DFT results

Formula; System; Method; Remark; Carbon partial atomic charge (IAO scheme, ground state) [e]
SiO2 on the polar faces of 4H-SiC; "C atom (bonded to 4 Si at 1.86 to 1.91 Å; 3.1 Å from the defect's centre; 3.8 Å into the 4H-SiC from the interface at the Si face (0001) of 4H-SiC) at a C vacancy (charge +2; 6.4 Å into the 4H-SiC from the interface at the Si face (0001) of 4H-SiC) in a stack"; HSE06 hybrid DFT; one small model of the interface; -1.03